Calculations on an O vacancy with added N near the interface of amorphous Al2O3 on amorphous InGaZnO4 (1.2 Å into the amorphous Al2O3 from interface 1) with HSE06 hybrid DFT (remark: one site in one model; the passivant doesn't stay bonded at the defect; its depth differs with its charge) yield an intrinsic atomic orbital (IAO) charge of the N atom (charge state +4) of 0.21 e and a largest Hirshfeld spin of one atom, on N (charge state +4) of 0.63 μB.